Computed values

formula; space group; functional; result
Al3Er2Si2; C2/m; DFT (r2SCAN); "occupation n_5d per Er atom 2.5; Er 5d-band center vs. E_F (occupied states) -2.58 eV; occupation n_3p per Al atom 2.0; Al 3p-band center vs. E_F (occupied states) -3.80 eV; occupation n_3p per Si atom 2.9; Si 3p-band center vs. E_F (occupied states) -3.68 eV"
Ga4Hf2V3; P2_1/c; DFT (r2SCAN); "occupation n_5d per Hf atom 3.1; Hf 5d-band center vs. E_F (occupied states) -2.13 eV; occupation n_3d per V atom 3.9; V 3d-band center vs. E_F (occupied states) -1.42 eV; occupation n_4s per Ga atom 1.1; Ga 4s-band center vs. E_F (occupied states) -6.92 eV"
Fe6TiV5; Cmmm; DFT (r2SCAN); "occupation n_3d per Ti atom 3.0; Ti 3d-band center vs. E_F (occupied states) -2.24 eV; occupation n_3d per V atom 3.9; V 3d-band center vs. E_F (occupied states) -2.39 eV; occupation n_3d per Fe atom 6.7; Fe 3d-band center vs. E_F (occupied states) -2.94 eV"
C8H10N4O5; P-1; r2SCAN+rVV10; "occupation n_2p per N atom 3.2; centre of gravity of the occupied N 2p states with respect to the top of the valence band -5.76 eV"
AcCsSe3Zn; Cmcm; r2SCAN+rVV10; "occupation n_5p per Cs atom 6.0; centre of gravity of the occupied Cs 5p states with respect to the top of the valence band -7.54 eV; occupation n_3d per Zn atom 10; centre of gravity of the occupied Zn 3d states with respect to the top of the valence band -6.06 eV; occupation n_6d per Ac atom 1.9; occupation n_5f per Ac atom 0.5"
D03 Cu3Sn; -; DFT (r2SCAN); "occupation n_3d per Cu atom 9.8; Cu 3d-band center vs. E_F (occupied states) -3.54 eV; occupation n_5s per Sn atom 1.5; Sn 5s-band center vs. E_F (occupied states) -8.57 eV; occupation n_5p per Sn atom 3.5; Sn 5p-band center vs. E_F (occupied states) -4.23 eV"
NH4CsI2; I41/amd; r2SCAN+rVV10; "occupation n_5p per Cs atom 6.0; centre of gravity of the occupied Cs 5p states with respect to the top of the valence band -6.74 eV; occupation n_2p per N atom 4.2; centre of gravity of the occupied N 2p states with respect to the top of the valence band -8.48 eV; occupation n_1s per H atom 0.5; centre of gravity of the occupied H 1s states with respect to the top of the valence band -8.48 eV"
HfAlSi; Cmcm; DFT (r2SCAN); "occupation n_5d per Hf atom 3.3; Hf 5d-band center vs. E_F (occupied states) -2.87 eV; occupation n_3p per Al atom 2.1; Al 3p-band center vs. E_F (occupied states) -5.17 eV; occupation n_3p per Si atom 3.0; Si 3p-band center vs. E_F (occupied states) -4.13 eV"
Rb2KAl3F12; R-3m; DFT (r2SCAN); "occupation n_4p per Rb atom 6.0; centre of gravity of the occupied Rb 4p states with respect to the top of the valence band -6.72 eV; occupation n_3p per K atom 6.0; centre of gravity of the occupied K 3p states with respect to the top of the valence band -8.77 eV; occupation n_3p per Al atom 0.5; centre of gravity of the occupied Al 3p states with respect to the top of the valence band -3.47 eV"
Sr3Ga3NbSi2O14; P321; DFT (r2SCAN); "occupation n_3p per Si atom 0.9; centre of gravity of the occupied Si 3p states with respect to the top of the valence band -3.48 eV; occupation n_2p per O atom 5.1; centre of gravity of the occupied O 2p states with respect to the top of the valence band -1.87 eV"
Li4MgO8Rh3; R-3m; DFT (r2SCAN); "occupation n_4d per Rh atom 7.2; Rh 4d-band center vs. E_F (occupied states) -2.85 eV; occupation n_2p per O atom 5.1; O 2p-band center vs. E_F (occupied states) -4.21 eV"
NaCl-type tin antimonide; -; r2SCAN+rVV10; "occupation n_5p per Sb atom 3.3; Sb 5p-band center vs. E_F (occupied states) -2.91 eV"